DFT results

Task: estimate the r2SCAN+rVV10 result for one H2 molecule on free-standing graphene with a divacancy whose 4 rim atoms are replaced by O (at the transition state for passing through).
Answer: widening of the opening (mean in-plane move of the nearest atoms away from the guest) 0.09 Å, largest displacement of an atom of the sheet 0.40 Å, deformation energy of the sheet 0.47 eV and net spin moment 0.00 μB